Calculated properties

Tl5Br4I [C2/m] by PET-OMAD-S (machine-learned potential) => arithmetic mean of the Voigt and Reuss shear moduli 6.59 GPa, Hill-averaged Young's modulus 17.82 GPa, ν_VRH 0.352, polycrystalline P-wave velocity 2.071 km/s, v_t (polycrystal) 0.989 km/s, Debye temperature derived from elastic moduli 100.1 K
orthorhombic In4CuIrBa2 [Amm2, no. 38] by PET-MAD-S 1.6 (machine-learned potential) => arithmetic mean of the Voigt and Reuss shear moduli 23.37 GPa, Hill-averaged Young's modulus 59.69 GPa, ν_VRH 0.277, polycrystalline P-wave velocity 3.127 km/s, v_t (polycrystal) 1.736 km/s, Debye temperature derived from elastic moduli 193.1 K
monoclinic ordered In0.625Ga0.375P [C2/m, no. 12] by MACE-MPA-0 (machine-learned potential) => arithmetic mean of the Voigt and Reuss shear moduli 41.97 GPa, Hill-averaged Young's modulus 108.7 GPa, ν_VRH 0.295, polycrystalline P-wave velocity 5.115 km/s, v_t (polycrystal) 2.758 km/s, Debye temperature derived from elastic moduli 341.1 K
orthorhombic Ag5Mn [Amm2, no. 38] by PET-OMat-S (machine-learned potential) (remark: not the ground state) => arithmetic mean of the Voigt and Reuss shear moduli 28.05 GPa, Hill-averaged Young's modulus 75.86 GPa, ν_VRH 0.352, polycrystalline P-wave velocity 3.612 km/s, v_t (polycrystal) 1.726 km/s, Debye temperature derived from elastic moduli 222.7 K
trigonal Zn2Cd4Se5Te [P3m1, no. 156] by Stillinger-Weber (force field) => arithmetic mean of the Voigt and Reuss shear moduli 28.35 GPa, Hill-averaged Young's modulus 72.97 GPa, elastic constant C11 99.66 GPa, elastic constant C12 40.21 GPa, elastic constant C13 34.05 GPa, elastic constant C33 97.59 GPa
tetragonal WAs [P4/nmm, no. 129], on the lattice of WSi by DFT (PBEsol) (remark: doubtful: differences from other cells or methods may come from unequal k-meshes, smearings or other settings) => arithmetic mean of the Voigt and Reuss shear moduli 169.4 GPa, Hill-averaged Young's modulus 434.9 GPa, elastic constant C11 528.3 GPa, elastic constant C12 272.2 GPa, elastic constant C13 220.2 GPa, elastic constant C33 531.5 GPa
orthorhombic PbAg2Pd3 [Cmmm, no. 65] by PET-OMat-S (machine-learned potential) => arithmetic mean of the Voigt and Reuss shear moduli 36.40 GPa, Hill-averaged Young's modulus 98.41 GPa, ν_VRH 0.352, polycrystalline P-wave velocity 3.690 km/s, v_t (polycrystal) 1.764 km/s, Debye temperature derived from elastic moduli 227.2 K
PdPt2Ni8 [C2/m] by SevenNet-0 (machine-learned potential) => arithmetic mean of the Voigt and Reuss shear moduli 55.40 GPa, Hill-averaged Young's modulus 154.4 GPa, ν_VRH 0.393, polycrystalline P-wave velocity 5.125 km/s, v_t (polycrystal) 2.150 km/s, Debye temperature derived from elastic moduli 314.7 K